DFT results

compound  system  functional  remark  log10 of the net rate per site in s⁻¹ at 150 °C, ignoring competing reactions  log10 of the net rate per site in s⁻¹ at 250 °C, ignoring competing reactions  log10 of the net rate per site in s⁻¹ at 350 °C, ignoring competing reactions
non-crystalline HfO2 with 6.7 surface OH groups per square nanometer  reaction O-H* + HfCl4 → O-HfCl3* + HCl at a full inhibitor layer of imidazole (bound by imidazole + OH* → C3H3N2* + H2O; 3.3 per nm²), 1.19 nm² cell, gas at 10 Pa  transition-state theory on r2SCAN+rVV10  not checked against measurements; an unconfirmed saddle; one patch of a glass that a learned potential made; the separated products may be too high; with estimated vibrations  -0.1  2.4  3.8